Computed values

With r²SCAN, we obtain for a Zn atom (bonded to 4 O; 3.60 Å from the defect) at an O vacancy holding one H (charge +1; as H on metal; the missing O was bonded to 1 In and 3 Zn; nearest metals Zn at 2.0 Å, Zn at 2.0 Å, In at 2.4 Å, Zn at 2.4 Å and Zn at 3.2 Å) in amorphous In-Zn oxide (In:Zn = 1:3) (remark: not checked against measurements; a learned potential made the glass; without the cell's charged background, about 0.2 eV higher per unit of positive charge; with the core hole its sign may differ) an initial-state zinc 1s core-electron binding energy minus its mean value in the film without defects of -0.19 eV and an initial-state contribution to the Zn 1s binding energy shift, referenced to the same atom with no defect present of -0.05 eV.
Calculations on the reaction W(CO)3(N2)(g) + e⁻ → W(CO)3⁻(g) + N2(g) with ωB97M-V//ωB97X-D3(BJ) (remark: not checked against measurements) yield a thermochemical threshold Eth(0 K) of -0.72 eV.
Calculations on Ni(Me-amd) adsorbed on Al/Ni-terminated NiAl(110) precovered with 4.9 CN per nm² (1.64 nm² cell, Me-amd: N,N'-dimethylacetamidinate) with rev-vdW-DF2 yield a Ni–C bond distance in the adsorbate of 2.26 angstrom and a C-C bond length of the adsorbed species of 1.50 angstrom.
With HSE06 on r²SCAN+rVV10 geometries, we obtain for orthorhombic Pbcn Hf0.75Zr0.25O2 (zero stress, one Hf24Zr8O64 special quasirandom structure (SQS)) (remark: not checked against measurements) an energy relative to the polar orthorhombic Pca2_1 phase of 7.4 meV per formula unit.
With PBEsol + SOC + Landauer transport, we obtain for the P impurity in a Σ7 [-111](321) symmetric tilt boundary of BCC W (interstitial occupancy, solute areal density of 2.66×10¹⁴ cm⁻²) (remark: the same calculation in r2SCAN missed its lab check on pure metals' clean boundaries; may not be converged) a ΔγGB (specific resistance change from the clean GB) of 0.53 fΩ m², a Sharvin-corrected specific resistance of 1.81 fΩ m², a mean electron reflectivity of 58.4 % and a Landauer conductance per unit area of 0.3228 ×10¹⁵ S/m².
With harmonic transition-state theory on optB88-vdW//rev-vdW-DF2, we obtain for NH2N* dissociation to NHN* + H* at the (211) surface of iridium (remark: the same calculation in rev-vdW-DF2 missed its lab check on barriers) a log10 of the rate constant of the forward reaction in s⁻¹ at 200 °C of 5.6, a log10 of the rate constant of the forward reaction in s⁻¹ at 300 °C of 6.7, a log10 of the rate constant of the forward reaction in s⁻¹ at 400 °C of 7.6 and a log10 kb (s⁻¹ per site, unit coverages) at 300 °C of 2.9.
Calculations on Si-terminated IrSi(011) slab (axes b < a < c) carrying adsorbed CHCCHCHCC with rev-vdW-DF2 yield an adsorbate net charge from Bader charge analysis of -2.50 e, a work function shift on adsorption at 1 adsorbate per 1.57 nm² of -0.27 eV and a highest unscaled harmonic adsorbate frequency ω_max of 3049 cm^-1.
With ωB97X-D3(BJ), we obtain for an intermediate of the gas-phase ligand exchange Al(CH3CH(CH3)O)(CH3)2 + AlCl3 → Al(CH3CH(CH3)O)(CH3)Cl + Al(CH3)Cl2 (2S+1 = 1, both reactant-side and product-side bonds present) an Al-C internuclear distance for the bond formed in going from reactants to products of 2.04 angstrom and an Al-C Mayer bond order (bond formed by the reaction) of 0.75.
With ωB97M-V//ωB97X-D3(BJ), we obtain for the gas-phase dissociation SnF2(OH)2⁺ → SnF2(OH) + OH⁺ (remark: not checked against measurements) a ΔE of dissociation at 0 K of 5.01 eV.
With rev-vdW-DF2, we obtain for an adlayer of MoCp on Mo(110) (surface cell area 1.12 nm²) a work function at a coverage of 4.5 per nm² of 3.29 eV and a Bader net charge per adsorbed species (mean) at 4.5/nm² of -0.20 e.
With r²SCAN, we obtain for wurtzite Al0.75Sc0.25N in which Mg replaces 12.5% of the cations and 4.17% of the N sites are left vacant for charge compensation (zero stress, one Al30Sc12Mg6N46 special quasirandom structure (SQS)) a stiffened longitudinal acoustic velocity along c of 8.62 km/s.
Calculations on H interstitial in low-density amorphous InGaZnO4 (5.53 g/cm³) (168-atom model no. 4) with r²SCAN (remark: a learned potential made the glass; not checked against measurements) yield an average site energy over all O sites, referenced to the lowest-energy configuration found, q = +1 of 0.91 eV and a standard deviation of the energy over all O sites, charge +1 of 0.40 eV.
With a collision-limit estimate on ωB97M-V//PBE0-D3(BJ), we obtain for the gas-phase reaction Ir(C5Me5)(C2H4)2 → Ir(C2H4)2 + C5Me5 (remark: not checked against measurements) a maximum possible log10 k∞ at 200 °C, k∞ in s⁻¹ of -18.4, a maximum possible log10 k∞ at 300 °C, k∞ in s⁻¹ of -11.5 and a maximum possible log10 k∞ at 400 °C, k∞ in s⁻¹ of -6.7.
Calculations on the reaction Zr* + 4 F* + 4 SiBr4(g) → Zr vacancy + ZrBr4(g) + 4 SiFBr3(g) at a top Zr atom (originally bonded to 6 F) on β-ZrF4(100) (1.54 nm² cell) with HSE06-D3(BJ)//r²SCAN+rVV10 (remark: r2SCAN+rVV10 missed its lab check on which materials etch) yield an overall reaction energy per removed atom of 1.89 eV.
With PBE0-D3(BJ), we obtain for the gas-phase reaction Ga(NMe2)3 + NH3 → Ga(NH2)(NMe2)2 + HNMe2 an imaginary frequency of the transition state (absolute value) of 1305 cm^-1, an interatomic distance between nitrogen and hydrogen in the transition state, for the bond that breaks of 1.264 angstrom, an interatomic distance between gallium and nitrogen in the transition state, for the bond that breaks of 2.008 angstrom, a N···H separation in the TS structure for the nascent bond of 1.359 angstrom and a Ga···N separation in the TS structure for the nascent bond of 2.009 angstrom.
With r²SCAN+rVV10//rev-vdW-DF2, we obtain for HF* → F* + H* on Al/Co-terminated CoAl(110) (remark: the same calculation in rev-vdW-DF2 missed its lab check; the slab's lower magnetic state isn't used) an Ea from the adsorbed reactant of 0.14 eV and an ETS − E(gas-phase reactant) of -0.12 eV.